Calculated properties

cubic perovskite BaNbO3 (space group Pm-3m) / DFT-r2SCAN (remark: may be too low, without LO-TO splitting) / highest phonon frequency 679 cm-1
Ba2FeTaO6 (barium iron tantalate) (space group Fm-3m, #225) / r2SCAN+U / nearest neighbours (Ta–O) 2.00 Å / nearest neighbours (Fe–O) 2.06 Å / nearest neighbours (Ba–O) 2.87 Å
BaTe4O9 (space group C2/c, #15) / DFT-r2SCAN / highest polar longitudinal frequency 793 cm-1
Ba2CaB6O12 (space group R-3c), electrons / HSE06+SOC / Seebeck coefficient at 900 K (doping 1e+18 per cm³) -562 μV/K / Seebeck coefficient at 900 K (doping 1e+19 per cm³) -365 μV/K / Seebeck coefficient at 900 K (doping 1e+20 per cm³) -178 μV/K
Ca4GeN4 (space group P-1, #2) / DFT-r2SCAN / electron Frohlich coupling 1.08 / electron polaron binding 69 meV / electron polaron mass 0.44 m_e / mean longitudinal polar phonon 63 meV
KY(BH4)4 (space group Cmcm), electrons / HSE06+SOC / Seebeck coefficient at 300 K (doping 1e+18 per cm³) -573 μV/K / Seebeck coefficient at 300 K (doping 1e+19 per cm³) -377 μV/K / Seebeck coefficient at 300 K (doping 1e+20 per cm³) -193 μV/K / Seebeck coefficient at 300 K (doping 1e+21 per cm³) -59 μV/K
ζ-V2O5 (space group C2/m), electrons / r2SCAN+SOC / Seebeck coefficient at 600 K (doping 1e+18 per cm³) -685 μV/K / Seebeck coefficient at 600 K (doping 1e+19 per cm³) -487 μV/K / Seebeck coefficient at 600 K (doping 1e+20 per cm³) -288 μV/K / Seebeck coefficient at 600 K (doping 1e+21 per cm³) -87 μV/K
AlNbPd2 (space group P4/mmm, #123) / DFT-r2SCAN / rms displacement along one axis at 0 K (Pd) 0.036 Å / rms displacement along one axis at 0 K (Nb) 0.036 Å / rms displacement along one axis at 0 K (Al) 0.049 Å